triclinic intermetallic LaNiCu2 (001) surface in P-1, 18.0 Å thin film / AM05 (remark: doubtful: it includes the strain energy of another functional's geometry) / E_surf: 1.54 J/m2
rhombohedral ordered ZnS0.75Te0.25 (11-20) surface in R3m, 5.9 Å thin film / DFT-PBEsol / ionisation energy: 5.65 eV
orthorhombic intermetallic Ag2CuZn3 in Cmmm / DFT-PBEsol (remark: without LO-TO splitting) / maximum zone-center phonon frequency (no LO-TO splitting): 201 1/cm
manganese tantalum fluoride (MnTa2F12), neutral F vacancy (site 6 of 6) in a sheet, simulation box of 30 atoms / DFT-HSE06 / computed largest Eg near the Fermi energy: 2.880 eV / computed gap between the highest occupied and lowest unoccupied levels: 2.880 eV / total magnetic moment per cell: 11 μB / maximum atom-resolved spin moment: 4.662 μB